compound, system, theory, mean bond length d_av of Zr away from the domain wall [Å], mean bond length of Zr at the wall [Å], mean bond length about Zr atoms at the energy maximum along the wall-migration path [Å]
180° ferroelectric domain wall parallel to (010) in the polar orthorhombic (Pca2_1) phase of ZrO2, "with the tetragonal pattern reversed and the polar layers shifted by half a cell, strained across the polar axis by +1.5% along a and 0% along b", r2SCAN+rVV10, 2.168, 2.170, 2.211